Computed values

Formula	Space group	Case	Functional	Remark	Mean outward relaxation of the nearest neighbours around the defect [Å]	Maximum host-atom displacement [Å]
monoclinic MgS3TeZn3	Pm, monoclinic	neutral S monovacancy (site 3 of 3), 32-atom supercell	r²SCAN	-	-0.267	0.807
Ca2HfZrSb4	P2/m	neutral Sb-on-Hf antisite, 32-atom cell	r²SCAN	-	0.080	0.096
tetragonal AlCu2Se4Zn	I-42m, tetragonal	neutral Zn monovacancy, 32-atom supercell	r²SCAN	-	-0.103	0.108
MnCo2Si	P4/mmm	neutral Co vacancy, 32-atom cell	r²SCAN	-	-0.031	0.123
tetragonal AuPd6Pt	P4/mmm, tetragonal	neutral Pd monovacancy (next to 4 Au and 8 Pd), 32-atom supercell	r²SCAN	-	-0.042	0.083
rhombohedral C2SiW	R3m, rhombohedral	neutral W monovacancy, 28-atom supercell	r²SCAN	-	0.055	0.142
orthorhombic AlBiO4	Cmmm, orthorhombic	neutral Al monovacancy, 24-atom supercell	r²SCAN	-	0.149	0.277
orthorhombic BiCuPd14	Amm2, orthorhombic	neutral Cu-on-Pd antisite defect (site 1 of 7), 32-atom supercell	r²SCAN	-	-0.029	0.044
tetragonal Al8CoCuRu6	P4/mmm, tetragonal	neutral Ru monovacancy (site 1 of 4), 32-atom supercell	r²SCAN	-	0.019	0.049
Pt3TeS2Se3	P3m1	neutral Se vacancy (site 1 of 3), 36-atom cell	r2SCAN+D3(BJ)	-	0.129	0.232
Co4NiSi5	P4/m	neutral Co vacancy, 30-atom cell	r²SCAN	doubtful: the cell may not be fully relaxed	-0.059	0.412
trigonal Cs3FH2	P-3m1, trigonal	neutral F monovacancy, 24-atom supercell	r²SCAN	-	0.157	0.157